We ran HSEsol on a neutral oxygen interstitial in Ca3TaO6 (No. 148) (40-atom simulation cell) and found that its near-Fermi-level density of states (DOS, window half-width ≈ 0.4 eV) is 0.386 states/eV per atom.

When Cd substituting for Sn (site 2 of 2) in FeSn2 (Fmmm) (1 in 24) is calculated with PBEsol, the near-Fermi-level density of states (DOS, window half-width ≈ 0.4 eV) is 0.557 states/eV per atom, the net spin magnetic moment per cell is 0.000 μB and the highest spin moment of any atom is 1.716 μB.

When aluminum at the gallium position in Ir2Ni5Ga (No. 69) (1 out of 4) is calculated with PBEsol, the near-Fermi-level density of states (DOS, window half-width ≈ 0.4 eV) is 1.349 states/eV per atom.

When aluminum at the magnesium position in MgTiTa (No. 129) (Al doping level: 5.56%) is calculated with vdW-DF3-opt1, the near-Fermi-level density of states (DOS, window half-width ≈ 0.4 eV) is 0.997 states/eV per atom.